formula & symmetry & theory & remark & excess enthalpy over a mechanical mixture of R-3m Bi4Se3 and R-3m Bi4S3 [meV/atom] \\
\hline
Bi8Se5S & C2/m, No. 12 & r2SCAN+D3(BJ) & doubtful: it includes the strain energy of another functional's geometry & -1.307 \\
Bi4SeS2 & C2/m & N12 & doubtful: it includes the strain energy of another functional's geometry & 14.08 \\